When an O atom (bonded to 4 Zn; 2.34 Å from the defect) at an O vacancy (charge 0; the missing O was bonded to 4 Zn; nearest metals Zn at 1.5 Å, Zn at 1.6 Å, Zn at 2.3 Å, Zn at 2.4 Å and Zn at 3.6 Å) in amorphous Ga-Zn oxide (Ga:Zn = 1:5) is calculated with LAK on r2SCAN geometries (remark: such values missed their lab check; a learned potential made the glass), the oxygen-17 quadrupolar coupling C_Q is -2.18 MHz.
When an In atom (neighbours O at 2.06, 2.08, 2.10, 2.19 and 2.27 Å; nearest metal Zn at 3.07 Å; 4.53 Å from the defect) at interstitial H (charge 0; as H on metal; nearest metals Zn at 1.7 Å, Zn at 2.1 Å, Zn at 2.8 Å, Zn at 3.0 Å and Zn at 3.1 Å) in indium zinc oxide (amorphous, 1 In per 3 Zn) is calculated with LAK on r2SCAN geometries (remark: a learned potential made the glass; the structure isn't a minimum in HSE06; this form is never the stable one in HSE06), the s-projected atomic spin population (PAW sphere) is -0.001 electrons, the p spin population ρp inside the atom's PAW sphere is 0.000 electrons and the nd↑ − nd↓ in the atom's PAW sphere is 0.001 electrons.
We ran r2SCAN on an In atom (bonded to 6 O at 2.07 to 2.34 Å) (the higher in coupling of 2 such) in amorphous In2O3 (defect-free, quenched sample 1) (remark: such values missed their lab check, which had only other elements; a learned potential made the glass) and found that its C_Q (e²qQ/h) of ¹¹⁵In is 246 MHz and its quadrupolar asymmetry parameter ηQ is 0.77.
We ran rev-vdW-DF2 on the band of the Si-O stretch of O bonded to Ru and Si (one mode per cell) at the reacting site after the step O-H* + Ru(EtCp)(dmpd) → O-Ru(EtCp)* + Hdmpd (dmpd = 2,4-dimethylpentadienyl) on α-cristobalite SiO2(101) surface with 4.9 single silanol groups per nm² (cell area 1.6 nm²) (remark: not checked against measurements; the product may have lower forms) and found that its IR intensity per cell with the field normal to the surface is 220 km/mol.
When BCl3 on unpassivated AlN(10-10) (undissociated, 1.08 molecules/nm²) is calculated with r2SCAN+rVV10 (remark: at best metastable, as a reacted form is lower in r2SCAN+rVV10), the adsorbate charge state from Bader charge analysis (net charge, electron gain negative) is -0.07 e and the VL shift upon adsorption is -0.72 eV.
When an N dangling bond (backed by three Ga) with added H near the interface of SiO2 on GaN(1-100) (within GaN, 1.0 Å from interface no. 1) is calculated with r2SCAN (remark: one site in one model; a lower structure may be missing; not checked against measurements), the binding energy (positive if bound) relative to interstitial H 5.7 Å into the GaN (Fermi level at the VBM of GaN) is 2.51 eV, the binding energy (positive if bound) relative to interstitial H 5.7 Å into the GaN (Fermi level at mid-gap of GaN) is 3.40 eV and the binding energy (positive if bound) relative to interstitial H 5.7 Å into the GaN (Fermi level at the CBM of GaN) is 3.01 eV.
When the gas-phase dissociative ionization e⁻ + AlCl3(NHMe2) → AlCl3 + HNMe2⁺ + 2 e⁻ is calculated with CCSD(T)//ωB97X-D3(BJ) (remark: not checked against measurements), the minimum energy thermochemically required for the reaction at 0 K is 10.18 eV.
We ran r2SCAN+rVV10 on Os grown pseudomorphically on W(100) (remark: this method missed its lab check on wetting; the slab's magnetism may be an artefact) and found that its energy change per atom on transferring metal from its unstrained bulk to monolayer 1 (negative when it wets) is -0.55 eV, its energy per atom to add ML 2, referenced to strain-free bulk metal is 1.27 eV, its energy per atom to add ML 3, referenced to strain-free bulk metal is 0.78 eV, its surface energy change Δγ at 1 ML, with the film metal referenced to its bulk is -0.88 J/m^2, its mean adatom binding energy in the first ML, gas-phase atom reference (positive = bound) is 9.11 eV and its energy cost per atom of placing the first monolayer in the second layer, with the substrate's top layer above it is 0.98 eV.
When the gas-phase reaction Mo(NMe2)4 → MoH(NMe2)3 + MeN=CH2 is calculated with transition-state theory on PBE0-D3(BJ) (remark: not checked against measurements; the saddle lies below the separated products; a ground state's spin is unsure; the products need a change of spin), the log10 k∞ (s⁻¹) at 200 °C is 0.0, the log10 k∞ (s⁻¹) at 300 °C is 2.4 and the log10 k∞ (s⁻¹) at 400 °C is 4.1.
We ran transition-state theory on HSE06-D3(BJ)//r2SCAN+rVV10 on HfCl4 adsorbed on a full inhibitor layer of acetic acid (bound by AcOH + OH* → C2H3O2* + H2O; 5.7 per nm²), less one molecule per cell, on OH-covered wurtzite CoO(0001) (5.7 bridging OH/nm²) as a model for the native oxide on Co (1.40 nm² supercell) (remark: not checked against measurements; with estimated vibrations) and found that its Arrhenius activation energy for molecular desorption (250 °C) is 2.16 eV, its log10[k_des,mol (s⁻¹)] at 150 °C is -7.8, its log10[k_des,mol (s⁻¹)] at 250 °C is -2.8 and its log10[k_des,mol (s⁻¹)] at 350 °C is 0.5.
We ran ωB97X-D3(BJ) on gaseous SiN (name: silicon mononitride) and found that its zero-point vibrational energy is 0.035 eV and its ωe is 567 cm^-1.
When an adlayer of atomic C on Si-terminated Mo3Si(110) (1.35 nm² cell) is calculated with r2SCAN+rVV10//rev-vdW-DF2 (remark: not checked against measurements), the mean formation energy per adsorbate at 0.7 per nm², against CH4(g) and H2(g) is 2.68 eV.
When the copper interstitial (Cu_i) in NiSi (space group Pnma) is calculated with optB86b-vdW on r2SCAN geometries (remark: not checked against measurements; it pushes an atom of Ni off its site), the E_sol(Cu) vs. bulk Cu is 1.70 eV.
We ran HSE06 on r2SCAN geometries on an O atom (bonded to 2 In and 1 Ga; 3.26 Å from the defect) at an O vacancy holding one H (charge +1; as H on metal; the missing O was bonded to 3 In and 1 Zn; nearest metals Zn at 1.9 Å, In at 2.1 Å, In at 2.5 Å, In at 2.6 Å and Zn at 3.5 Å) in amorphous In-Ga-Zn-O (In:Ga:Zn = 2:1:1) (remark: such values missed their lab check; a learned potential made the glass) and found that its oxygen-17 quadrupolar coupling C_Q is 5.13 MHz.
When gaseous BCl(NH2) (name: amidochloroboron) is calculated with binary-encounter-Bethe (BEB) theory on Hartree-Fock orbitals with an ωB97M-V threshold (remark: not checked against measurements), the peak electron-impact TICS is 7.50 Å² and the electron energy at the peak of the ionisation cross section is 72 eV.
We ran rev-vdW-DF2 on CH2CH2CHC adsorbed on the Rh(211) surface (remark: this method missed its lab check) and found that its E_f (vs. CH4(g), H2(g)) is 2.91 eV.